NbV5Ir2 (P-4m2); RPA@r²SCAN; formation energy referenced to the Pm-3n phases of Nb3Ir and V3Ir: 37.25 meV atom⁻¹
Nb3V3Ir2 (R32); RPA@r²SCAN; formation energy referenced to the Pm-3n phases of Nb3Ir and V3Ir: 30.10 meV atom⁻¹